Computed values

crystal & symmetry & functional & mean Bader basin volume (Na) [Å³] & mean Bader basin volume (Ag) [Å³] & mean Bader basin volume (Ce) [Å³] & mean Bader basin volume (Cl) [Å³] \\
\hline
Ag2 Ce1 Cl8 Na1 & P2/m & r2SCAN+rVV10 & 8.7 & 18.1 & 17.8 & 30.6 \\